Calculated properties

- pristine (110) facet of Cu, ordered monolayer of the amine C8H19N (R-NH2 → RNH2*, R = octyl), molecular coverage 4.46 nm⁻², 2 per periodic cell: rev-vdW-DF2 (remark: not checked against measurements) work function of the uncoated surface 4.72 eV
- uncoated RuO2(110) substrate, ordered monolayer of the amine C6H7N (R-NH2 → RNH2*, R = phenyl), molecular coverage 3.4 nm⁻², 2 per periodic cell: r²SCAN+rVV10 on rev-vdW-DF2 geometries (remark: not checked against measurements; r2SCAN+rVV10's magnetism here may be an artefact) work function of the uncoated surface 5.62 eV
- pristine (111) facet of Ir, ordered monolayer of the thiol C11H24OS (R-SH → RS* + ½ H2, R = 11-hydroxyundecyl), molecular coverage 4.49 nm⁻², 2 per periodic cell: rev-vdW-DF2 (remark: not checked against measurements) work function of the uncoated surface 5.78 eV
- pristine (111) facet of Al, ordered monolayer of the thiol C12H23F3S (R-SH → RS* + ½ H2, R = 12,12,12-trifluorododecyl), molecular coverage 4.84 nm⁻², 1 per periodic cell: r²SCAN+rVV10 on rev-vdW-DF2 geometries (remark: not checked against measurements) work function of the uncoated surface 4.21 eV
- pristine (110) facet of W, ordered monolayer of the carboxylic acid C13H23F3O2 (R-COOH → RCOO* + ½ H2, R = 12,12,12-trifluorododecyl), molecular coverage 4.72 nm⁻², 1 per periodic cell: optB88-vdW on rev-vdW-DF2 geometries (remark: not checked against measurements; noisy by about 0.05 eV) work function of the uncoated surface 5.07 eV
- pristine (110) facet of Nb, ordered monolayer of the carboxylic acid C11H5F17O2 (R-COOH → RCOO* + ½ H2, R = 1H,1H,2H,2H-perfluorodecyl), molecular coverage 3.72 nm⁻², 2 per periodic cell: rev-vdW-DF2 (remark: not checked against measurements) work function of the uncoated surface 4.68 eV
- pristine (111) facet of Ni, ordered monolayer of the sulfonic acid C12H26O3S (R-SO3H → RSO3* + ½ H2, R = dodecyl), molecular coverage 3.85 nm⁻², 1 per periodic cell: optB88-vdW on rev-vdW-DF2 geometries (remark: not checked against measurements; noisy by about 0.05 eV) work function of the uncoated surface 5.39 eV
- pristine (111) facet of Ag, ordered monolayer of the phosphonic acid C6H6F9O3P (R-PO(OH)2 → RPO3H* + ½ H2, R = 1H,1H,2H,2H-perfluorohexyl), molecular coverage 2.32 nm⁻², 1 per periodic cell: optB88-vdW on rev-vdW-DF2 geometries (remark: not checked against measurements; noisy by about 0.05 eV) work function of the uncoated surface 4.79 eV
- uncoated TiN(100) substrate, ordered monolayer of the thiol C7H8S (R-SH → RS* + ½ H2, R = benzyl), molecular coverage 4.48 nm⁻², 2 per periodic cell: optB88-vdW on rev-vdW-DF2 geometries (remark: not checked against measurements; noisy by about 0.05 eV) work function of the uncoated surface 3.19 eV
- pristine (111) facet of Pt, ordered monolayer of the phosphonic acid C6H7O3P (R-PO(OH)2 → RPO3* + H2, R = phenyl), molecular coverage 4.28 nm⁻², 2 per periodic cell: optB88-vdW on rev-vdW-DF2 geometries (remark: not checked against measurements; noisy by about 0.05 eV) work function of the uncoated surface 5.99 eV
- uncoated ZrN(100) substrate, ordered monolayer of the phosphonic acid C6H7O3P (R-PO(OH)2 → RPO3H* + ½ H2, R = phenyl), molecular coverage 3.18 nm⁻², 1 per periodic cell: optB88-vdW on rev-vdW-DF2 geometries (remark: not checked against measurements; noisy by about 0.05 eV) work function of the uncoated surface 2.70 eV
- Ta-terminated (0001) face of θ-TaN, ordered monolayer of the carboxylic acid C11H5F17O2 (R-COOH → RCOO* + ½ H2, R = 1H,1H,2H,2H-perfluorodecyl), molecular coverage 3.36 nm⁻², 1 per periodic cell: BEEF-vdW on rev-vdW-DF2 geometries (remark: not checked against measurements) work function of the uncoated surface 5.25 eV